Simulation summary

thermal ALD of Ru on Ru(0001) from Ru(EtCp)(dmpd), then NH3, then H2, doses: 10 Pa for 2 s then 100 Pa for 10 s then 100 Pa for 10 s, with 5 s purges, dmpd: 2,4-dimethylpentadienyl / a mean-field microkinetic model on r2SCAN+rVV10//rev-vdW-DF2 (worse than guessing on published processes) (remark: this model missed its lab check; the model has no sink for the precursor's carbon, so any that stays limits growth; self-limited growth, with solid C favoured) / net Ru growth per cycle (300 °C) 0.49 atoms/nm² / net Ru growth per cycle (400 °C) 0.71 atoms/nm²